{"formula": "Ca2 Cd1 Co3", "sg": "R3̄m", "xc": "GGA-PBEsol", "lowest Γ-point phonon frequency excluding acoustic modes (imaginary reported as negative) [cm-1]": 95.11}
{"formula": "Sc2AuAl3", "sg": "P3m1", "xc": "PET-MAD-S 1.6 (machine-learned potential)", "remark": "without LO-TO splitting", "highest Γ-point phonon frequency [cm-1]": 360}
{"formula": "Ir1 Mn1 Ni1 Ti1", "sg": "P4₂/mmc", "xc": "PET-OMat-S (machine-learned potential)", "lowest Γ-point phonon frequency excluding acoustic modes (imaginary reported as negative) [cm-1]": 102.0}
{"formula": "CsCl-type MnPd", "xc": "PBEsol+DMFT", "remark": "not the ground state", "largest long-lived d-shell local moment in the paramagnetic state [μ_B]": 3.932, "largest instantaneous d-electron local moment [μ_B]": 4.014}
{"formula": "Al2 As3 Ga4 P3", "sg": "Pm", "case": "uniaxial [100] strain of +3.6%, laterally clamped", "xc": "r²SCAN", "directional harmonic mean hole mass ⟨1/mh*⟩⁻¹ [mₑ]": 0.197, "strain energy [meV per atom]": 12.86, "uniaxial stress (+ tensile, − compressive) [GPa]": 5.264}
{"formula": "Ba1 O12 Sc2 Te4", "sg": "P1̄", "xc": "HSEsol", "calculated band-gap energy [eV]": 4.77}
{"formula": "SrCaSnGeSe4", "sg": "P-1", "xc": "r2SCAN+rVV10", "energy relative to the ordered P2/m structure [meV per atom]": -21.58}
{"formula": "Ga2 La1 Mg1 Ni2", "sg": "P3̄m1", "case": "biaxially strained by +2.4% in the (0001) plane", "xc": "HSE", "calculated band-gap energy [eV]": 0.00}
{"formula": "B4 Mn1 V2", "sg": "Immm", "xc": "r2SCAN+rVV10", "total magnetic moment per atom [μB per atom]": 0.33}
{"formula": "Ag5 Sc4 Zr1", "sg": "P4/mmm", "xc": "PET-OMat-S (machine-learned potential)", "cell volume per atom [Å³ per atom]": 20.3}
{"formula": "Cu2 Se4 Sr1", "sg": "I4₁/a", "case": "biaxially strained by +3.6% in the (001) plane", "xc": "r²SCAN", "cell parameter a [angstrom]": 8.006, "lattice constant c [angstrom]": 11.08, "crystallographic density Dx [g/cc]": 4.962, "avg. NN distance rNN [angstrom]": 2.476, "shortest bond length from Se to its first coordination sphere [angstrom]": 2.356, "maximum first-shell Se–neighbour separation r_max [angstrom]": 2.451}
{"formula": "Cs2 Hg2 Te3", "sg": "C2/m", "xc": "GGA-PBEsol", "remark": "doubtful: the gap is so narrow that the bands may be crossed or inverted", "calculated band-gap energy [eV]": 0.14}